1. substitutional Al on Co sites at the Σ11 (113)[1-10] STGB in fluorite CoSi₂, segregant areal density 1.07 nm^-2: RPBE (remark: not checked against measurements) segregation energy from the same sort of site in bulk CoSi₂ (negative if bound) at the most stable site -0.83 eV